First-principles data

HfTiPtSe6 in P3m1 by DFT (r2SCAN) (remark: doubtful: it includes the strain energy of another functional's geometry) → E_f -1.09 eV atom⁻¹